Calculated properties

* half-cell reaction [V(NH3)(H2O)5]³⁺(aq) + e⁻ ⇌ [V(NH3)(H2O)5]²⁺(aq): PBE0-D3(BJ)/SMD//B3LYP-D4 with 12 explicit outer waters (remark: the method's mean absolute error on like measurements is 0.19 V) standard reduction potential vs SHE -0.08 V
* aqueous half-reaction [WF5(H2O)] + e⁻ ⇌ [WF5(H2O)]⁻: LC-ωPBE-D3(BJ)/SMD//B3LYP-D4 with no outer waters and a literature proton hydration energy (remark: the same calculation in ωB97M-V/SMD missed its lab check; the method's mean absolute error on like measurements is 0.44 V) standard reduction potential vs SHE -0.07 V
* aqueous half-reaction [Cu(C2H3O2)3(H2O)2]⁻ + e⁻ ⇌ [Cu(C2H3O2)3]²⁻ + 2 H2O, ligand, in any protonation state: acetate: ωB97M-V/SMD//B3LYP-D4 with no outer waters and a literature proton hydration energy (remark: this method missed its lab check; the method's mean absolute error on like measurements is 0.49 V) standard reduction potential vs SHE -0.09 V
* half-reaction [GeF2(OH)2(H2O)2](aq) + 2 e⁻ ⇌ [GeOF2]²⁻(aq) + 3 H2O: ωB97M-V/SMD//B3LYP-D4 with no outer waters and a literature proton hydration energy (remark: this method missed its lab check; the method's mean absolute error on like measurements is 0.49 V) standard reduction potential vs SHE -0.73 V
* aqueous [WO2F2(OH)2]²⁻ + e⁻ → [WO2F2(OH)2]³⁻: ωB97M-V/SMD//B3LYP-D4 with no outer waters and a literature proton hydration energy (remark: this method missed its lab check; the method's mean absolute error on like measurements is 0.49 V) standard reduction potential vs SHE -2.07 V
* one-electron reduction of [WOF3(H2O)2] to [WF3(OH)(H2O)2] in water with uptake of one H⁺: r²SCAN-D4/SMD//B3LYP-D4 with no outer waters (remark: the same calculation in ωB97M-V/SMD missed its lab check; the method's mean absolute error on like measurements is 0.26 V) standard reduction potential vs SHE -1.03 V
* the aqueous half-reaction [WO2F(OH)(H2O)2] + e⁻ ⇌ [WOF(OH)3]⁻ + H2O: ωB97M-V/C-PCM//B3LYP-D4 with no outer waters and a literature proton hydration energy (remark: the same calculation in ωB97M-V/SMD missed its lab check) standard reduction potential vs SHE -0.40 V
* aqueous redox couple [WO2Cl2(OH)(H2O)]⁻/[WOCl2(OH)2(H2O)]⁻, written as [WO2Cl2(OH)(H2O)]⁻ + H⁺ + e⁻ ⇌ [WOCl2(OH)2(H2O)]⁻: ωB97M-V/SMD//B3LYP-D4 with no outer waters (remark: this method missed its lab check; the method's mean absolute error on like measurements is 0.49 V) standard reduction potential vs SHE -0.09 V
* [TiF5(H2O)]⁻/[TiF5(H2O)]²⁻ redox couple in water: r²SCAN-D4/SMD//B3LYP-D4 with no outer waters and a literature proton hydration energy (remark: the same calculation in ωB97M-V/SMD missed its lab check; the method's mean absolute error on like measurements is 0.26 V) standard reduction potential vs SHE -1.79 V
* aqueous reduction reaction [Cu(H2PO2)(H2O)5]⁺ + e⁻ ⟶ [Cu(H2PO2)(H2O)2] + 3 H2O, ligand, in any protonation state: hypophosphite: PBE0-D3(BJ)/SMD//B3LYP-D4 with 12 explicit outer waters (remark: the method's mean absolute error on like measurements is 0.19 V) standard reduction potential vs SHE 0.28 V
* aqueous redox couple [WOCl2(OH)2(H2O)]⁻/[WCl2(OH)3(H2O)]⁻, written as [WOCl2(OH)2(H2O)]⁻ + H⁺ + e⁻ ⇌ [WCl2(OH)3(H2O)]⁻: r²SCAN-D4/SMD//B3LYP-D4 with no outer waters (remark: the same calculation in ωB97M-V/SMD missed its lab check; the method's mean absolute error on like measurements is 0.26 V) standard reduction potential vs SHE -0.90 V
* aqueous half-reaction [TiOCl2(OH)2]²⁻ + H2O + H⁺ + e⁻ ⇌ [TiCl2(OH)3(H2O)]²⁻: ωB97M-V/C-PCM//B3LYP-D4 with no outer waters (remark: the same calculation in ωB97M-V/SMD missed its lab check) standard reduction potential vs SHE -0.32 V